| compound | symmetry | theory | bulk modulus B0 [GPa] |
|---|---|---|---|
| PtCu2Al2 | C2/m, no. 12 | PET-OMat-S (machine-learned potential) | 147 |
| La2AlGaO6 | C2/m | DFT (PBEsol) | 187 |